At the r2SCAN level, Hf5Co3 [P63/mcm] shows a size of the spin moment per cobalt atom with spin-orbit interaction included of 0.12 μ_B. At the r²SCAN+rVV10 level, Li4I3Br [Pmn21] shows a ΔH$_f$ of -1.45 eV atom⁻¹. At the r²SCAN+rVV10 level, alpha-PtO$_2$ [P6$_3$mc, no. 186] shows an E_above_hull of 73 meV atom⁻¹, an E$_{coh}$ of 4.54 eV atom⁻¹, a calculated density of 10.86 g/cm^3 and a formation enthalpy with spin-orbit coupling of -0.624 eV atom⁻¹. In the lab, PtO2 (phase not stated) shows a density of 10.2 g/cm³ (298 K) and a formation enthalpy of -134 kJ/mol (298 K). According to r2SCAN, LaIrPtAl$_2$ [P4/nmm, no. 129] (remark: metallic, and in good metals electrons carry most of the heat) has a Pugh ratio (K/G) of 3.06, a longitudinal wave speed c$_L$ of 4.34 km s⁻¹, a transverse speed of sound of 2.07 km s⁻¹, an average sound velocity of 2.33 km s⁻¹, a Debye temperature θ$_D$ of 259 K and a κ$_L$,min of 0.66 W/(m·K). According to r2SCAN, Ti$_2$FePd [P4/mmm, no. 123] has a ΔH$_f$ of -0.39 eV atom⁻¹. At the r²SCAN+rVV10 level, Cd2PAt [I-42d] shows a conduction-band effective mass of 0.11 m_e. At the r2SCAN level, ZrNiRh$_2$ [P4/mmm, no. 123] shows a quadrupole asymmetry parameter for rhodium of 0.24. According to r²SCAN+U, CaFeSn(PO$_4$)$_3$ [R3c, no. 161] has a maximum integrated spin magnetization within an atomic sphere of 4.05 μ_B, an average spin splitting within 1 eV below the valence band maximum of 0.009 eV, an avg. spin splitting (CBM to CBM + 1 eV) of 0.001 eV and a stabilization energy of the best altermagnetic state over the best competing magnetic state of 5.7 meV per magnetic atom.